First-principles data

r²SCAN gives HfFe3 in P3m1 a ΔE_f of -0.17 eV atom⁻¹.
r2SCAN+rVV10 gives Ca2Rh2Sb in C2/c a total magnetic moment per atom of 0.00 Bohr magnetons per atom.